Calculations on PtPdMn$_2$Te$_8$ (space group C2/m, no. 12) with PET-OMat-S (machine-learned potential) yield a Voigt–Reuss–Hill shear modulus of 18.27 GPa, an E$_{Hill}$ of 47.99 GPa, a max. Γ phonon freq. (computed cell) of 218.2 cm^-1, an E$_{mix}$ (ref. MnPdTe$_4$ and MnPtTe$_4$, both P2/m) of -0.412 meV per atom, a Poisson's ratio from the Hill-averaged bulk and shear moduli of 0.313 and a longitudinal wave speed c$_L$ in a polycrystal of 2.958 km/s. Calculations on the (110) surface of KInSe (space group Cmcm) (11.8 Å film) with hybrid DFT (HSE06) yield a theoretical minimum vertical band gap of 0.501 eV. With DFT (r2SCAN), we obtain for In$_4$AlGaP$_3$Sb$_3$ (space group Pmm2, no. 25) a mass per unit volume of 5.004 g cm⁻³, a ⟨d$_{NN}$⟩ of 2.540 Å, an a of 4.289 Å, a length of lattice vector b of 12.99 Å, a length of lattice vector c of 6.043 Å and an average distance from Al to its 4 nearest neighbors of 2.443 Å. Calculations on Sb incorporated on the Te sublattice (SbTe) in Al$_2$Ag$_2$Se$_3$Te (space group C2, no. 5) (1 in every 4 substituted) with DFT (r2SCAN) yield a net spin magnetization integrated over the cell of 0.999 Bohr magnetons and a max. atomic spin moment m$_s$ of 0.247 Bohr magnetons. Calculations on Ru incorporated on the Nb sublattice (RuNb) in 2H-NbS$_2$ (1 in every 8 substituted) with DFT (LDA) yield a density of states within about 0.4 eV of the Fermi energy of 0.459 states/eV per atom. Calculations on AgAu$_2$Pd$_6$ (space group C2/m, no. 12) with N12 yield a density of states within about 0.4 eV of the Fermi energy of 1.269 states/eV per atom. Calculations on AmRbO$_2$F$_2$ (space group R$\bar{3}$m, no. 166) with DFT (PBEsol) (remark: without LO-TO splitting) yield a highest-frequency Γ mode without LO–TO splitting of 751 cm^-1. With DFT (PBEsol), we obtain for W substituting for Pt in A15 V3Pt (space group Pm-3n) (1 in 8) a density of states within about 0.4 eV of the Fermi energy of 1.097 states/eV per atom. Calculations on InAg$_6$Sr$_2$ (space group P$\bar{3}$m1, no. 164) with DFT (PBEsol) yield a lowest Γ-point phonon frequency excluding acoustic modes (imaginary reported as negative) of 64.08 cm^-1. With DFT (PBEsol), we obtain for AuSnBi2 (space group P4/nmm) a density of states within about 0.4 eV of the Fermi energy of 0.548 states/eV per atom. With DFT (r2SCAN), we obtain for the AuMnO$_3$ (100) surface (space group P2$_1$/m, no. 11) (d$_{slab}$ = 4.4 Å) (remark: not the ground state) a ⟨d$_{NN}$⟩ of 1.947 Å, a film thickness measured between the outermost atomic centers of 2.286 Å and a minimum nearest-neighbour distance of 1.921 Å. With vdW-DF3-opt1, we obtain for Cl incorporated on the S sublattice (ClS) in zinc-blende HgS (1 in every 16 substituted) (remark: doubtful) an energy of substitution of -0.4 eV. Calculations on Ti3Ta2Nb2Ru7 (space group Pm) with r2SCAN+D3(BJ)-ATM yield a density of states within about 0.4 eV of the Fermi energy of 0.505 states/eV per atom. Calculations on OsPuB$_4$ (space group Cmmm, no. 65) with CHGNet 0.3.0 (machine-learned potential) (remark: not the ground state) yield a V/N of 10 A^3/atom. With PET-OMAD-S (machine-learned potential), we obtain for neutral Ru on the Ga site (RuGa) (5-fold site) in Ga$_2$NiRuLa (space group P4/nmm, no. 129) (relative to the pure elements, supercell of 30 atoms) an E$_{form}$ of 1.3 eV. Calculations on Ga incorporated on the Cd sublattice (GaCd) in H$_2$Cd$_2$SO$_6$ (space group C2/c, no. 15) (1 in every 8 substituted) with hybrid DFT (HSE06) yield a theoretical largest gap near E$_F$ of 4.145 eV and a theoretical energy gap between occupied and unoccupied states of 0.000 eV.